First-principles data

Task: estimate the r2SCAN+U result for Cu$_2$MgHfO$_4$ (space group P2/m).
Answer: magnetic moment 0.00 μB per atom

Task: estimate the Boltzmann equation in r2SCAN, with Sn's mass set to 28.1 result for Ag$_2$CdSnTe$_4$ (space group I$\bar{4}$) (temperature: 300, mass of: Sn, mass: 28.1).
Answer: mean lattice thermal conductivity at 300 K by the Boltzmann equation in r2SCAN, with one element's mass changed 1.29 W/(m K), lattice thermal conductivity in its best direction at 300 K by the Boltzmann equation in r2SCAN, with one element's mass changed 1.29 W/(m K), lattice thermal conductivity in its worst direction at 300 K by the Boltzmann equation in r2SCAN, with one element's mass changed 1.29 W/(m K), ratio of the best direction's lattice thermal conductivity to the worst's at 300 K by the Boltzmann equation in r2SCAN, with one element's mass changed 1.00, mean lattice thermal conductivity with one isotope of each element at 300 K by the Boltzmann equation in r2SCAN, with one element's mass changed 1.30 W/(m K) and mean width of the phonons, as a share of their frequency, at 300 K by the Boltzmann equation in r2SCAN, with one element's mass changed 5.02 %

Q: What does r2SCAN+rVV10 give for the Cu$_2$Be$_{13}$Te$_{14}$(11$\bar{2}$3) surface (space group R3m)?
A: The surface energy is 0.59 J/m².

Task: estimate the DFT-r2SCAN result for V$_2$P$_3$ (space group C2/m).
Answer: shear modulus 125 GPa and Young's modulus 297 GPa

Task: estimate the DFT-r2SCAN result for In$_2$Ga$_3$O$_6$N (space group P6$_3$mc) (temperature: 300).
Answer: lattice thermal conductivity along c at 300 K by the Boltzmann equation in r2SCAN 15.39 W/(m K)

Task: estimate the isotropic Eliashberg theory in r2SCAN result for MgPdAs (space group I4/mmm).
Answer: superconducting temperature by isotropic Eliashberg theory in r2SCAN 0.0 K

Q: What does r2SCAN+U give for calcite-type iron borate?
A: The magnetic moment is 0.00 μB per atom.

Task: estimate the Boltzmann equation in PET-MAD, on a structure that the potential relaxed and DFT didn't result for CsNaGa$_2$Sb$_8$ (space group Pmn2$_1$) (temperature: 300).
Answer: mean lattice thermal conductivity at 300 K by the Boltzmann equation in a learned potential 0.31 W/(m K), lattice thermal conductivity in its best direction at 300 K by the Boltzmann equation in a learned potential 0.52 W/(m K), lattice thermal conductivity in its worst direction at 300 K by the Boltzmann equation in a learned potential 0.20 W/(m K), ratio of the best direction's lattice thermal conductivity to the worst's at 300 K by the Boltzmann equation in a learned potential 2.53, mean lattice thermal conductivity with one isotope of each element at 300 K by the Boltzmann equation in a learned potential 0.31 W/(m K) and mean width of the phonons, as a share of their frequency, at 300 K by the Boltzmann equation in a learned potential 7.87 %

Q: What does r2SCAN+rVV10 with independent particles and HSE06's gap, where absorption reaches 1 per μm give for Ba$_3$Ti$_3$O$_6$(BO$_3$)$_2$ (space group P$\bar{6}$2m) (remark: by direct transitions alone, 0.46 eV above the indirect gap)?
A: The photon energy at which absorption reaches 1 per μm is 4.22 eV.

Task: estimate the DFT-r2SCAN result for CaTiO$_3$ (calcium titanate) (space group R3c) (remark: without LO-TO splitting).
Answer: highest zone-center phonon 831 cm⁻¹

Q: What does at 0 K, r2SCAN give for KNaTa$_2$Si$_4$O$_{14}$ (space group Pc)?
A: The largest clamped Pockels coefficient r is 30.97 pm/V, the clamped n³r in the best direction is 176.0 pm/V and the largest clamped n³r over the permittivity along the field is 11.03 pm/V.

Q: What does Meep, on r2SCAN give for Pb3As2 (space group R-3m)?
A: The wire-grid extinction ratio at 193 nm is 6.7 dB and the wire-grid transmittance at 193 nm is 23 %.

Q: What does phonons alone in PBEsol, with the spins held in order, at 300 K give for FeCo10B3 (space group Fm-3m)?
A: The phonon-limited mean free path of electrons at 300 K is 15.5 nm and the phonon-limited resistivity at 300 K is 39.12 μΩ cm.

Task: estimate the Eliashberg theory (on r2SCAN's linear response, with PBEsol's spin-orbit correction) result for Pd$_5$SnTe$_2$ (space group I4/mmm).
Answer: Sommerfeld coefficient γ in r2SCAN, with any correction for spin-orbit coupling 9.22 mJ/(mol K²), superconducting temperature by anisotropic Eliashberg theory in r2SCAN, with any correction for spin-orbit coupling 0.0 K, electron-phonon coupling λ 0.32, superconducting temperature by isotropic Eliashberg theory 0.0 K, product of λ and the phonons' mean square energy in r2SCAN, with any correction for spin-orbit coupling 54 meV² and logarithmic mean energy of the phonons that couple in r2SCAN, with any correction for spin-orbit coupling 10.5 meV

Task: estimate the Meep, on r2SCAN result for Ba6Ga2O (space group P21/c).
Answer: wire-grid extinction ratio at 193 nm 2.1 dB and wire-grid transmittance at 193 nm 15 %

Task: estimate the r2SCAN+U with the gap of HSE06, with independent particles result for Sr$_4$V$_4$O$_{11}$ (space group Pm).
Answer: film's extinction coefficient k at 365 nm 0.44 and film's refractive index n at 365 nm 1.72